Computed values

BEEF-vdW predicts that BC₂V₆ (space group R3̄, No. 148) (+1% biaxial strain in the (0001) plane) has a mean density of states in a window of roughly ±0.2 eV centred on E_F of 0.862 states/eV per atom.